Simulation summary

| compound | symmetry | case | method | mean density of states in a window of roughly ±0.2 eV centred on EF [states/eV per atom] | spin polarization near the Fermi level [%] | maximum atom-resolved spin moment [Bohr magnetons] |
|---|---|---|---|---|---|---|
| GdHg | Pm-3m | (110) surface, 10.4 Å film | DFT-r2SCAN | 0.893 | 15.90 | 7.500 |